Computed values

crystal	space group	system	theory	remark	net magnetic moment μ [μB/atom]
Nb<sub>3</sub>VAu<sub>4</sub>	No. 139	-	DFT-PBEsol	-	0.10
Ba2LaRuO6	R-3	biaxial ε_∥ = +1.5%, (0001) plane	r2SCAN+SOC	not the ground state	0.30